Computed values

compound & space group & functional & result \\
\hline
ScGeSbTe3Se & Pm & rev-vdW-DF2 & average distance between Te and its 3 nearest neighbours 2.924 Å; average distance between Se and its 3 nearest neighbours 2.716 Å \\
triclinic Pd$_{4}$Te$_{3}$SeS$_{4}$ & P1 & DFT-PBEsol & average distance between Te and its 3 nearest neighbours 2.534 Å \\
monoclinic Bi$_{2}$P$_{2}$Te$_{2}$S & P2/m & DFT-PBEsol & average distance between Te and its 3 nearest neighbours 2.823 Å; average distance between S and its 3 nearest neighbours 2.445 Å \\
monoclinic iridium telluride (IrTe$_{2}$) & C2/m & DFT-r2SCAN & average distance between Te and its 3 nearest neighbours 2.671 Å \\
Bi4TeS3Se2 & P2/m & PBE+D3(BJ) & average distance between Te and its 3 nearest neighbours 3.124 Å; average distance between S and its 3 nearest neighbours 2.835 Å \\
monoclinic Bi$_{4}$P$_{4}$TeS$_{5}$ & P2/m & DFT-PBEsol & average distance between Te and its 3 nearest neighbours 2.932 Å; average distance between S and its 3 nearest neighbours 2.457 Å \\
Mo4S5Te3 & Pm & PBE+D3(BJ) & average distance between Te and its 3 nearest neighbours 2.699 Å \\